O7 Sc2 Ti2 (C2/m) was studied in GGA-PBEsol, where its mean high-frequency relative permittivity equals 4.654 and its polarization-averaged long-wavelength refractive index equals 2.157.

Measurements on N2 O1 Si2 (sinoite, Cmc21) find a refractive index of 1.855 (at 589 nm, middle principal value). N2 O1 Si2 (Cc) was studied in GGA-PBEsol, where its mean high-frequency relative permittivity equals 3.587 and its polarization-averaged long-wavelength refractive index equals 1.894.

Within GGA-PBEsol, ordered GaSe0.75S1.25 (P1) (+1.2% biaxial strain in the (001) plane) (remark: doubtful) is found to have a mean high-frequency relative permittivity of 8.525 and a polarization-averaged long-wavelength refractive index of 2.920.

Ga1 In2 N6 Sc3 (P3m1) (+1.12% shear strain between [1-100] and [0001]) was studied in GGA-PBEsol (remark: doubtful), where its mean high-frequency relative permittivity equals 6.889 and its polarization-averaged long-wavelength refractive index equals 2.625.

In1 N4 Sc1 Y2 (Cmmm) was studied in r²SCAN (remark: doubtful), where its mean high-frequency relative permittivity equals 8.576 and its polarization-averaged long-wavelength refractive index equals 2.929.

Within GGA-PBEsol, Al6 As3 P1 Sb2 (P-4m2) (remark: doubtful) is found to have a mean high-frequency relative permittivity of 10.31, an average κL at 300 K of 27.68 W m⁻¹ K⁻¹, a κ_lat ⊥ c at 300 K of 32.00 W m⁻¹ K⁻¹, a c-axis lattice thermal conductivity at 300 K of 19.04 W m⁻¹ K⁻¹, an average lattice thermal conductivity of the isotopically pure crystal at 300 K of 28.00 W m⁻¹ K⁻¹ and a polarization-averaged long-wavelength refractive index of 3.211.

Ga1 I4 In2 Na1 (P2/m) was studied in GGA-PBEsol (remark: doubtful), where its mean high-frequency relative permittivity equals 7.255 and its polarization-averaged long-wavelength refractive index equals 2.693.

Within r2SCAN+D3(BJ), Al2 N5 Sc2 Y1 (Cm) is found to have a mean high-frequency relative permittivity of 7.594 and a polarization-averaged long-wavelength refractive index of 2.756.

Within GGA-PBEsol, MgCd4Te3S2 (Cm) (remark: doubtful) is found to have a mean high-frequency relative permittivity of 7.385 and a polarization-averaged long-wavelength refractive index of 2.717.

Within N12, Ba4 Bi1 Cl5 (Immm) (remark: doubtful) is found to have a mean high-frequency relative permittivity of 4.309 and a polarization-averaged long-wavelength refractive index of 2.076.

Within N12, Rb2HfBr4I2 (C2/m) is found to have a mean high-frequency relative permittivity of 3.455 and a polarization-averaged long-wavelength refractive index of 1.859.

Within GGA-PBEsol, Br6 Pb1 Rb1 Tl1 (P312) is found to have a mean high-frequency relative permittivity of 3.705 and a polarization-averaged long-wavelength refractive index of 1.925.

O4 Sc1 Y1 (Cm) (+2% biaxial strain in the (010) plane, other dimensions held) was studied in r2SCAN+D3(BJ)-ATM, where its mean high-frequency relative permittivity equals 4.179 and its polarization-averaged long-wavelength refractive index equals 2.044.

Within r²SCAN, RaSe2 (C2/c) (remark: doubtful) is found to have a mean high-frequency relative permittivity of 5.607 and a polarization-averaged long-wavelength refractive index of 2.368.

Within GGA-PBEsol, Cd1 S2 Se3 Zn4 (R3m) (remark: doubtful) is found to have a mean high-frequency relative permittivity of 6.991 and a polarization-averaged long-wavelength refractive index of 2.644.

Within r²SCAN, Ba2 O4 Sn1 (Pbam) is found to have a mean high-frequency relative permittivity of 4.034 and a polarization-averaged long-wavelength refractive index of 2.009.

S2 Se1 Te1 Zn4 (I-42m) was studied in GGA-PBEsol (remark: doubtful), where its mean high-frequency relative permittivity equals 7.261 and its polarization-averaged long-wavelength refractive index equals 2.695.

Within r2SCAN+D3(BJ), ordered Mg0.25Zn0.75O (P-4m2) is found to have a mean high-frequency relative permittivity of 3.871 and a polarization-averaged long-wavelength refractive index of 1.968.

Mg6 S1 Se5 (P-62m) was studied in HLE16, where its mean high-frequency relative permittivity equals 5.268, its polarization-averaged long-wavelength refractive index equals 2.295 and its birefringence Δn (ne − no) equals -0.022.

ordered Hf0.5Zr0.5O2 (P-4m2) (1 + 1 superlattice) was studied in r²SCAN, where its mean high-frequency relative permittivity equals 4.902, its polarization-averaged long-wavelength refractive index equals 2.214 and its birefringence Δn (ne − no) equals -0.120.

Within r²SCAN, AgBC4N4 (P-43m) is found to have a mean high-frequency relative permittivity of 2.436, a polarization-averaged long-wavelength refractive index of 1.561 and a birefringence Δn (ne − no) of 0.000.

Within GGA-PBEsol, K1 S3 Tl1 (Cmc2_1) (+1.12% shear strain between [001] and [010]) (remark: doubtful) is found to have a mean high-frequency relative permittivity of 7.758 and a polarization-averaged long-wavelength refractive index of 2.785.

In experiments on Ge1 O1 (amorphous), the refractive index is 1.78. Within GGA-PBEsol, Ge1 O1 (P2_13) is found to have a mean high-frequency relative permittivity of 7.033, a polarization-averaged long-wavelength refractive index of 2.652 and a birefringence Δn (ne − no) of 0.000.

Experimentally, Si3N4 (P31c) has a refractive index of 2.1 (α, single crystal). Experimentally, Si3N4 (amorphous) has an electronic permittivity of 3.8. alpha-Si3N4 (P31c) was studied in r²SCAN, where its mean high-frequency relative permittivity equals 4.016, its polarization-averaged long-wavelength refractive index equals 2.004 and its birefringence Δn (ne − no) equals -0.013.